PBEsol + Landauer transport run on C atom in an interstitial site of the asymmetric 64° (8 9̄ 1 12)/(3 2 5̄ 1̄8) GB in hcp Ru, site ranked 66 of 106 from the most stable by a learned potential, 0.8 solute atoms per nm² (remark: the same calculation in r2SCAN missed its lab check on pure metals' clean boundaries) finished: specific resistance added to the clean boundary's = -0.017 fΩ m², specific resistance = 0.674 fΩ m², mean electron reflection probability (incident from the (8 -9 1 12) grain) = 52.7 %, mean electron reflection probability (incident from the (3 2 -5 -18) grain) = 54.6 %, Landauer conductance per area = 0.7958 ×10¹⁵ S/m²
PBEsol + Landauer transport run on Co at the Σ9 (114)[1-10] symmetric tilt grain boundary in fcc Cu, substituting for Cu, 3.69 solute atoms per nm² (remark: the same calculation in r2SCAN missed its lab check on pure metals' clean boundaries; a lower structure may exist; the solute hardly binds there; the solute's site lies off the boundary plane; the functionals differ widely on the added resistance; what a magnetic solute adds depends strongly on the functional; may not be converged) finished: specific resistance added to the clean boundary's = 0.187 fΩ m², specific resistance = 0.305 fΩ m², mean electron reflection probability = 25.7 %, Landauer conductance per area = 0.8439 ×10¹⁵ S/m²
r2SCAN + Landauer transport run on Mn substituting for Al at the Σ3 (112)[11̄0] symmetric tilt grain boundary in CsCl-type NiAl, 1.24 solute atoms per nm² (remark: this method missed its lab check on pure metals' clean boundaries; what a magnetic solute adds depends strongly on the functional; may not be converged) finished: specific resistance added to the clean boundary's = 0.047 fΩ m², specific resistance = 0.338 fΩ m², mean electron reflection probability = 26.1 %, Landauer conductance per area = 0.7736 ×10¹⁵ S/m²
LDA + Landauer transport run on Mn impurity in the coherent twin boundary (Σ3 [11̄0](111) symmetric tilt) of FCC Rh, substituting for Rh, 3.2 solute atoms per nm² (remark: the same calculation in r2SCAN missed its lab check on pure metals' clean boundaries; what a magnetic solute adds depends strongly on the functional; may not be converged) finished: specific resistance added to the clean boundary's = 0.0913 fΩ m², specific resistance = 0.169 fΩ m², mean electron reflection probability = 27.1 %, Landauer conductance per area = 1.607 ×10¹⁵ S/m²
LAK + Landauer transport run on O at the Σ3 (111)[11̄0] STGB in bcc Mo, interstitial, 5.82 solute atoms per nm² (remark: the same calculation in r2SCAN missed its lab check on pure metals' clean boundaries) finished: specific resistance added to the clean boundary's = 0.225 fΩ m², specific resistance = 1.03 fΩ m², mean electron reflection probability = 54.4 %, Landauer conductance per area = 0.5290 ×10¹⁵ S/m²
LAK + Landauer transport run on fcc Ir Σ11 (113)[11̄0] symmetric tilt GB with Ag at the boundary, substituting for Ir, 8.16 solute atoms per nm² (remark: the same calculation in r2SCAN missed its lab check on pure metals' clean boundaries; may not be converged) finished: specific resistance added to the clean boundary's = 0.577 fΩ m², specific resistance = 0.876 fΩ m², mean electron reflection probability = 63.7 %, Landauer conductance per area = 0.7277 ×10¹⁵ S/m²
PBEsol + Landauer transport run on interstitial B at the (101)[010] symmetric tilt grain boundary in θ-CuAl2, 1.08 solute atoms per nm² (remark: the same calculation in r2SCAN missed its lab check on pure metals' clean boundaries; a lower structure of the clean boundary exists; may not be converged) finished: specific resistance added to the clean boundary's = 0.054 fΩ m², specific resistance = 0.691 fΩ m², mean electron reflection probability = 41.1 %, Landauer conductance per area = 0.5952 ×10¹⁵ S/m²
PBEsol + Landauer transport run on Ni substituting for Ti at the (011) twin boundary in C54 TiSi₂, 3.53 solute atoms per nm², with a the shortest axis and c the longest (remark: the same calculation in r2SCAN missed its lab check on pure metals' clean boundaries; may not be converged) finished: specific resistance added to the clean boundary's = 1.53 fΩ m², specific resistance = 2.31 fΩ m², mean electron reflection probability = 58.6 %, Landauer conductance per area = 0.2531 ×10¹⁵ S/m²
PBEsol + Landauer transport run on interstitially dissolved C at the Σ3 (111)[11̄0] symmetric tilt grain boundary in CsCl-type RuAl, 3.24 solute atoms per nm² (remark: the same calculation in r2SCAN missed its lab check on pure metals' clean boundaries; the solute hardly binds there; the solute's site lies off the boundary plane; the functionals differ widely on the added resistance; may not be converged) finished: specific resistance added to the clean boundary's = -0.030 fΩ m², specific resistance = 1.47 fΩ m², mean electron reflection probability = 67.1 %, Landauer conductance per area = 0.4565 ×10¹⁵ S/m²
r2SCAN + Landauer transport run on substitutional Ta on Al sites at the Σ5 (210)[001] STGB in L1₂ Al₃Sc, 2.68 solute atoms per nm² (remark: this method missed its lab check on pure metals' clean boundaries; may not be converged) finished: specific resistance added to the clean boundary's = 1.15 fΩ m², specific resistance = 2.69 fΩ m², mean electron reflection probability = 60.7 %, Landauer conductance per area = 0.2261 ×10¹⁵ S/m²